We ran r²SCAN on Au2BaMgZn2 [P-3m1] (remark: metallic, and in good metals electrons carry most of the heat) and found that its κel at room temperature from the Wiedemann–Franz relation is 39 W/m-K, its Pugh ratio (K/G) is 2.66, its longitudinal speed of sound is 3.31 km/s, its transverse speed of sound is 1.66 km/s, its average sound velocity is 1.86 km/s, its Debye temperature is 196 K and its κ_min is 0.46 W/m-K.